At the DFT-LDA level, ordered YSc1.5In0.5N3 [Cm, monoclinic] shows an electron effective mass of 0.33 m0.

At the PET-MAD-S 1.6+D3(BJ) (machine-learned potential) level, AlGaIn2N6Sc2 [Cm, monoclinic] shows a highest Gamma-point phonon wavenumber of the calculated cell of 712.6 cm-1.